Simulation summary

## N4NbSc3 in #139
DFT (r2SCAN) results
theoretical density: 5.34 g/cm^3
signed distance to the hull of all other phases (positive above): 55 meV atom⁻¹
cohesive energy per atom: 6.68 eV per atom
DOS(E_F): 0.27 per eV per atom

## Co2CuInMnSi in #160
DFT (r2SCAN) results
theoretical density: 7.80 g/cm^3
signed distance to the hull of all other phases (positive above): 151 meV atom⁻¹
cohesive energy per atom: 4.14 eV per atom
DOS(E_F): 0.40 per eV per atom

## Be3Al2C3 in R-3m
r²SCAN+rVV10 results
theoretical density: 2.75 g/cm^3
cohesive energy per atom: 5.50 eV per atom

## HfO5V2 in #14
r²SCAN+U+rVV10 results
theoretical density: 7.05 g/cm^3
signed distance to the hull of all other phases (positive above): 28 meV atom⁻¹

## InSb in C2/m
r²SCAN+rVV10 results
theoretical density: 5.55 g/cm^3
signed distance to the hull of all other phases (positive above): 171 meV atom⁻¹
cohesive energy per atom: 2.75 eV per atom
DOS(E_F): 0.03 per eV per atom
lab value: InSb (F-43m): density = 5.77 g/cm³ (300 K), cohesive energy = 2.71 eV per atom (298 K, enthalpy of atomization at 25 C)

## GeO4Re in #65
DFT (r2SCAN) results
theoretical density: 8.70 g/cm^3
signed distance to the hull of all other phases (positive above): 113 meV atom⁻¹
cohesive energy per atom: 5.42 eV per atom

## As4La2Sr3 in #1
DFT (r2SCAN) results
theoretical density: 4.54 g/cm^3
signed distance to the hull of all other phases (positive above): 73 meV atom⁻¹
cohesive energy per atom: 4.25 eV per atom

## AgMg3Sb3 in #156
r²SCAN+rVV10 results
theoretical density: 5.17 g/cm^3
signed distance to the hull of all other phases (positive above): 32 meV atom⁻¹
DOS(E_F): 0.10 per eV per atom

## YFe2GeC in Cmcm, no spin
DFT (r2SCAN) results
theoretical density: 7.03 g/cm^3
cohesive energy per atom: 5.24 eV per atom
DOS(E_F): 0.715 per eV per atom

## BiSe6SrY2 in #14
DFT (r2SCAN) results
theoretical density: 5.85 g/cm^3
signed distance to the hull of all other phases (positive above): 62 meV atom⁻¹
cohesive energy per atom: 4.39 eV per atom

## PtW in #51
DFT (r2SCAN) results
theoretical density: 20.63 g/cm^3
signed distance to the hull of all other phases (positive above): 18 meV atom⁻¹
cohesive energy per atom: 7.07 eV per atom
DOS(E_F): 0.60 per eV per atom

## PbFe4PoO9 in Pmc21
DFT (r2SCAN) results
theoretical density: 6.35 g/cm^3
signed distance to the hull of all other phases (positive above): 35 meV atom⁻¹
cohesive energy per atom: 4.76 eV per atom

## SrLaFeTiBN3 in P4/nmm
DFT-PBEsol results
theoretical density: 5.91 g/cm^3
signed distance to the hull of all other phases (positive above): 79 meV atom⁻¹
DOS(E_F): 0.22 per eV per atom

## Ba2HfReN5 in Cmcm
DFT (r2SCAN) results
theoretical density: 7.28 g/cm^3
signed distance to the hull of all other phases (positive above): -14 meV atom⁻¹
cohesive energy per atom: 5.78 eV per atom

## Cr4Si3 in #57
DFT (r2SCAN) results
theoretical density: 5.56 g/cm^3
signed distance to the hull of all other phases (positive above): 64 meV atom⁻¹
cohesive energy per atom: 4.15 eV per atom
DOS(E_F): 0.47 per eV per atom

## orthorhombic MnNiSi
DFT (r2SCAN) results
theoretical density: 6.55 g/cm^3
signed distance to the hull of all other phases (positive above): -71 meV atom⁻¹
cohesive energy per atom: 4.70 eV per atom
DOS(E_F): 0.25 per eV per atom

## Ga2HfO3 in #14
DFT (r2SCAN) results
theoretical density: 7.60 g/cm^3
signed distance to the hull of all other phases (positive above): 50 meV atom⁻¹
cohesive energy per atom: 5.87 eV per atom
DOS(E_F): 0.05 per eV per atom

## Fe5O8 in P-1
r²SCAN+U results
theoretical density: 5.08 g/cm^3
signed distance to the hull of all other phases (positive above): 77 meV atom⁻¹

## Ta4Mn5CoAl2 in C2/m
DFT (r2SCAN) results
theoretical density: 10.87 g/cm^3
signed distance to the hull of all other phases (positive above): 15 meV atom⁻¹
cohesive energy per atom: 5.21 eV per atom
DOS(E_F): 0.47 per eV per atom

## Mg2O5Ta2 in #2
DFT (r2SCAN) results
theoretical density: 7.97 g/cm^3
signed distance to the hull of all other phases (positive above): 93 meV atom⁻¹
cohesive energy per atom: 6.46 eV per atom

## AgCo2InTe6 in #14
r²SCAN+rVV10 results
theoretical density: 6.69 g/cm^3
signed distance to the hull of all other phases (positive above): 72 meV atom⁻¹
cohesive energy per atom: 3.25 eV per atom
DOS(E_F): 0.39 per eV per atom

## ordered Ta0.25Nb0.75N in #194
DFT (r2SCAN) results
theoretical density: 10.06 g/cm^3
signed distance to the hull of all other phases (positive above): 50 meV atom⁻¹
cohesive energy per atom: 7.10 eV per atom
DOS(E_F): 0.17 per eV per atom

## CuO5Zr2 in #19
DFT (r2SCAN) results
theoretical density: 5.36 g/cm^3
signed distance to the hull of all other phases (positive above): 120 meV atom⁻¹
cohesive energy per atom: 6.56 eV per atom

## Be2GaMnNi4 in #123
DFT (r2SCAN) results
theoretical density: 7.61 g/cm^3
signed distance to the hull of all other phases (positive above): 55 meV atom⁻¹
cohesive energy per atom: 4.41 eV per atom
DOS(E_F): 0.28 per eV per atom

## B2S3 in C2
DFT (r2SCAN) results
theoretical density: 0.95 g/cm^3
signed distance to the hull of all other phases (positive above): 36 meV atom⁻¹
cohesive energy per atom: 4.71 eV per atom
lab value: B2S3 (monoclinic, P21/c): density = 1.93 g/cm³; B2S3 (phase not stated): cohesive energy = 4.4 eV per atom (heats of formation)

## GeInSe in #166
r²SCAN+rVV10 results
theoretical density: 5.41 g/cm^3
signed distance to the hull of all other phases (positive above): 6 meV atom⁻¹
cohesive energy per atom: 3.57 eV per atom

## sinhalite (AlBMgO4)
r²SCAN+rVV10 results
theoretical density: 3.48 g/cm^3
signed distance to the hull of all other phases (positive above): -16 meV atom⁻¹
cohesive energy per atom: 6.40 eV per atom
lab value: density = 3.42 g/cm³ (sinhalite)

## AlFeSb in #156
r²SCAN+rVV10 results
theoretical density: 5.52 g/cm^3
signed distance to the hull of all other phases (positive above): 161 meV atom⁻¹
cohesive energy per atom: 3.85 eV per atom
DOS(E_F): 0.36 per eV per atom

## GaO4YZn in #8
DFT (r2SCAN) results
theoretical density: 5.56 g/cm^3
signed distance to the hull of all other phases (positive above): 37 meV atom⁻¹
cohesive energy per atom: 5.42 eV per atom

## NiCoGeO4 in Imma
r²SCAN+U results
theoretical density: 5.93 g/cm^3
signed distance to the hull of all other phases (positive above): 19 meV atom⁻¹

## BiFe3O6 in Pna21
r²SCAN+U+rVV10 results
theoretical density: 6.44 g/cm^3
signed distance to the hull of all other phases (positive above): 113 meV atom⁻¹

## BaGe2Y in #14
DFT (r2SCAN) results
theoretical density: 5.46 g/cm^3